DFT results

formula & space group & functional & mean free path of conduction electrons at room temperature with the r2SCAN meta-GGA [nm] \\
\hline
MgIr₄Al₃ intermetallic & #229 & phonons alone in r²SCAN, at 300 K & 103.2 \\
ThRhSn intermetallic & #189 & phonons alone in r²SCAN, at 300 K & 12.1 \\
Li2Au3Sn & P-3m1 & phonons alone in r²SCAN, at 300 K & 7.1 \\
SrPd₂Ag₃ intermetallic & #191 & phonons alone in r²SCAN, at 300 K & 23.6 \\
lithium nickel silicide (Li₃Ni₂Si₂) & #166 & phonons alone in r²SCAN, at 300 K & 14.7 \\
BaIrSn₃ intermetallic & #107 & phonons alone in r²SCAN, at 300 K & 10.6 \\
LiSn intermetallic & #123 & phonons alone in r²SCAN, at 300 K & 11.0 \\
lithium thorium boride (LiThB) & #189 & phonons alone in r²SCAN, at 300 K & 4.0 \\
Sc₂SnC MAX phase & - & phonons alone in r²SCAN, at 300 K & 5.6 \\
lanthanum zirconium nitride (LaZrN₂) & #166 & phonons alone in r²SCAN, at 300 K & 6.7 \\
yttrium cobalt boride (YCo₂B₂) & #139 & phonons alone in r²SCAN, at 300 K & 12.3 \\
LiNi₂Al intermetallic & #225 & phonons alone in r²SCAN, at 300 K & 18.0 \\
CaRuAsF & P4/nmm & phonons alone in r²SCAN, at 300 K & 12.0 \\
Li₅Cd intermetallic & #189 & phonons alone in r²SCAN, at 300 K & 8.3 \\
barium rhodium iridium phosphide (BaRhIrP₂) & #119 & phonons alone in r²SCAN, at 300 K & 4.7 \\
magnesium beryllium silicide (MgBeSi) & #129 & phonons alone in r²SCAN, at 300 K & 7.7 \\
zirconium niobium boride (ZrNbB₄) & #191 & phonons alone in r²SCAN, at 300 K & 15.0 \\
SrNiAsH2 & P-6m2 & phonons alone in r²SCAN, at 300 K & 8.4 \\
PtBi2 & Fm-3m & phonons alone in r²SCAN, at 300 K & 13.3 \\
MgPdGa & Pnma & phonons alone in r²SCAN, at 300 K & 11.4 \\
LiZr3N4 & I4/mmm & phonons alone in r²SCAN, at 300 K & 8.4 \\
Na2PtH2 & Immm & phonons alone in r²SCAN, at 300 K & 40.7 \\
uranium zirconium carbide (UZr₃C₄) & #139 & phonons alone in r²SCAN, at 300 K & 7.7 \\
lanthanum thorium beryllium silicide (LaThBeSi₃) & #44 & phonons alone in r²SCAN, at 300 K & 11.8 \\